DFT results

[rev-vdW-DF2//r2SCAN+rVV10] H-terminated Ge(001)-(2×1) except at the reaction site, reaction PH2C(CH3)3(g) → PHC(CH3)3* + H* (dissociative adsorption) at the two atoms of one dimer (bare Ge and bare Ge), surface supercell of 2.56 nm² (remark: r2SCAN+rVV10 missed its lab check on barriers): activation barrier relative to the adsorbed state = 0.83 eV, ETS relative to separated reactants = -0.44 eV, Ea,rev = 1.07 eV
[RPBE//r2SCAN+rVV10] Si(111) with one H bonded to every outermost Si atom, etch step H2O2(g) → H2O (near the surface, with no covalent bond to it) + O (on a further Si and a further H), with the surface's Si-H parted (the first reaction of H2O2 near the Si-H end group's bond of (*Si)3SiH), cell area 1.15 nm² (remark: r2SCAN+rVV10 missed its lab check on barriers; another bond may react more easily): activation barrier relative to the adsorbed state = 0.74 eV, transition state energy with respect to the separated reactants = 0.83 eV, reverse reaction barrier = 4.76 eV, effective barrier, defined as the largest rise from any state to a later state = 0.83 eV
[r2SCAN+rVV10] pristine Pt(111) surface, reaction MoO2Cl2 → MoOCl2* + O* (dissociative adsorption), surface supercell of 1.07 nm² (remark: this method missed its lab check on barriers; its electronic state is in doubt; other bonds change too): E_act, measured from the start of the reaction coordinate = 1.23 eV, ETS relative to separated reactants = -0.48 eV, Ea,rev = 0.38 eV, energetic span of the reaction path (largest rise from any state to a later one) = 1.23 eV
[HSE06-D3(BJ)//r2SCAN+rVV10] H/Si(001)-(2×1), reaction Si2H6(g) + H* → Si2H5* + H2(g) (exchange with a surface group; the molecule's Si atom gives one of its own H atoms to the leaving group, and takes the surface's) at a surface Ge atom next to Ge, surface supercell of 2.36 nm² (remark: not checked against measurements): activation barrier relative to the adsorbed state = 2.25 eV, ETS relative to separated reactants = 1.72 eV, barrier for the back reaction of the adsorbed products = 2.41 eV, overall kinetic barrier for reaction and desorption (largest cumulative climb between any state and a later one) = 2.25 eV
[HSE06-D3(BJ)//r2SCAN+rVV10 with a ωB97M-V cluster correction] (101)-oriented SiO2 in the alpha-cristobalite phase with 4.9 surface F atoms per nm², etch step (*O)2SiF2 + HCl(g) → (*O)SiClF2 + *OH (HCl breaking the Si-O back bond; once the site has reacted with 1 HF), in-plane cell area of 1.63 nm² (remark: r2SCAN+rVV10 missed its lab check on barriers): activation barrier relative to the adsorbed reactants = 1.57 eV, TS energy relative to isolated reactants = 1.38 eV, Ea,rev = 0.97 eV, overall Ea (max. rise from any state to a later state) = 1.57 eV
[rev-vdW-DF2//r2SCAN+rVV10] bare TiN(100), reaction [C4H9S]* + Mo(NtBu)2(NMe2)2 → NMe2* + [C4H9S]Mo(NtBu)2(NMe2) (Mo(NtBu)2(NMe2)2 = bis(tert-butylimido)bis(dimethylamido)molybdenum) at a full inhibitor layer of butanethiol (bound by BuSH → C4H9S* + ½ H2; 5.6 per nm²), less one molecule per cell,, 1.78 nm² cell (remark: not checked against measurements; from a constrained structure, not a true saddle; its electronic state is in doubt; the reference layer relaxed to a lower form): activation energy from the adsorbed state = 6.27 eV
[rev-vdW-DF2//r2SCAN+rVV10] AlN(0001) slab in which three of every four top aluminum atoms carry NH2 and the fourth carries NH3, reaction NH2* + aniline → NHPh* + NH3, supercell area of 1.00 nm² (remark: r2SCAN+rVV10 missed its lab check on barriers; a higher saddle may lie on the way; the polar slab has an unscreened field; the saddle may be that of another motion): activation energy from the adsorbed state = 1.74 eV, ETS relative to the separated reactants = 1.18 eV
[rev-vdW-DF2//r2SCAN+rVV10] hydroxylated m-ZrO2(-111) with 4.5 bridging OH/nm², reaction O-H* + RuCpEt(CO)2 → O-RuEt(CO)2* + CpH (RuCpEt(CO)2 = dicarbonyl(cyclopentadienyl)(ethyl)ruthenium), supercell area of 1.33 nm² (remark: r2SCAN+rVV10 missed its lab check on barriers): activation energy from the adsorbed state = 1.24 eV, ETS relative to the separated reactants = 0.52 eV